First-principles data

Within rev-vdW-DF2, the reaction Ru(cymene)* + O* → Ru(cyclo[C(C(CH3)2)CHCHC(CH3)CHCH])* + OH* on Ru(10-11) (cymene: p-cymene) (remark: this method puts whole depositions too far uphill) is found to have a reaction energy (each species adsorbed separately) of -0.10 eV.
Within RPBE//rev-vdW-DF2, the surface dissociation step P2(ad) → 2 P(ad) on molybdenum(321) (remark: not checked against measurements) is found to have a reaction energy (each species adsorbed separately) of -1.42 eV.
The reaction O-H* + B2H6 → O-B2H5* + H2 on amorphous HfO2 with 6.7 OH per nm² (1.19 nm² cell) was studied in rev-vdW-DF2//r2SCAN+rVV10 (remark: not checked against measurements; one patch of a glass that a learned potential made; other bonds change too), where its reaction energy (from the separated reactants to the adsorbed products) equals -0.68 eV, its reaction energy (from the separated reactants to the separated products) equals -0.61 eV and its desorption energy of the gaseous product equals 0.07 eV.
The reaction Si-O + HF → Si-F + H-O of one molecule with one Si-O bond in amorphous SiO2 (densified) (at one 1.65 Å bond picked for a low transition state, with the attacked Si bonded to 4 O, and the leaving O to 2 Si at an angle of 124° to the bond) was studied in r2SCAN+rVV10 (remark: this method missed its lab check on reaction energies; the glass is a bond-switching model), where its reaction energy (from the free gas and the empty glass, negative if favourable) equals -1.09 eV.
the dissociation of adsorbed CHCO into adsorbed CHC and O on Rh(111) was studied in RPBE//rev-vdW-DF2 (remark: not checked against measurements), where its reaction energy (each species adsorbed separately) equals 0.56 eV.